When electron carriers in AlSrH₅ [Pbcm, no. 57] is calculated with r2SCAN+SOC, the S (600 K, doping 1e+18 cm⁻³) is -556 μV/K, the S (600 K, doping 1e+19 cm⁻³) is -358 μV/K, the S (600 K, doping 1e+20 cm⁻³) is -173 μV/K and the S (600 K, doping 1e+21 cm⁻³) is -54 μV/K.

We ran HSE06+SOC on holes in Ag2Te2O7 [Imma] (remark: The holes are so heavy that they may hop rather than move in bands, which the calculation assumes) and found that its S (600 K, doping 1e+18 cm⁻³) is -192 μV/K, its S (600 K, doping 1e+19 cm⁻³) is 565 μV/K, its S (600 K, doping 1e+20 cm⁻³) is 406 μV/K and its S (600 K, doping 1e+21 cm⁻³) is 209 μV/K.

When electron carriers in AlAgTeS [I2₁2₁2₁, no. 24] is calculated with HSE06+SOC, the S (600 K, doping 1e+18 cm⁻³) is -394 μV/K, the S (600 K, doping 1e+19 cm⁻³) is -206 μV/K and the S (600 K, doping 1e+20 cm⁻³) is -69 μV/K.

We ran r2SCAN+SOC on holes in Al₄GeO₈ [C2/m, no. 12] (remark: The holes are so heavy that they may hop rather than move in bands, which the calculation assumes) and found that its S (600 K, doping 1e+18 cm⁻³) is 769 μV/K, its S (600 K, doping 1e+19 cm⁻³) is 571 μV/K, its S (600 K, doping 1e+20 cm⁻³) is 373 μV/K and its S (600 K, doping 1e+21 cm⁻³) is 174 μV/K.

We ran HSE06+SOC on holes in SrMg2Bi2 [P-3m1] and found that its S (600 K, doping 1e+18 cm⁻³) is 462 μV/K, its S (600 K, doping 1e+19 cm⁻³) is 282 μV/K and its S (600 K, doping 1e+20 cm⁻³) is 115 μV/K.

When electron carriers in CaB₂C₂ [I4/mcm, no. 140] is calculated with r2SCAN+SOC (remark: The undoped crystal's own electrons and holes change the coefficient by 10 μV/K or more up to 10¹⁸ per cm³ at 600 K and up to 10¹⁹ at 900 K, and the second set's often at heavier doping and lower temperature too. Those values hang on the gap, and on giving electrons and holes the same relaxation time. r2SCAN usually makes a gap too narrow. HSE06 gives these bands a gap of 0.98 eV), the S (600 K, doping 1e+18 cm⁻³) is -545 μV/K, the S (600 K, doping 1e+19 cm⁻³) is -400 μV/K, the S (600 K, doping 1e+20 cm⁻³) is -210 μV/K and the S (600 K, doping 1e+21 cm⁻³) is -78 μV/K.

When electron carriers in MgTi₄P₆O₂₄ [R3̄, no. 148] is calculated with r2SCAN+SOC (remark: The electrons are so heavy that they may hop rather than move in bands, which the calculation assumes), the S (600 K, doping 1e+18 cm⁻³) is -814 μV/K, the S (600 K, doping 1e+19 cm⁻³) is -615 μV/K, the S (600 K, doping 1e+20 cm⁻³) is -417 μV/K and the S (600 K, doping 1e+21 cm⁻³) is -218 μV/K.

When electron carriers in La₃TeO₉B [P6₃, no. 173] is calculated with r2SCAN+SOC, the S (600 K, doping 1e+18 cm⁻³) is -634 μV/K, the S (600 K, doping 1e+19 cm⁻³) is -436 μV/K, the S (600 K, doping 1e+20 cm⁻³) is -245 μV/K and the S (600 K, doping 1e+21 cm⁻³) is -89 μV/K.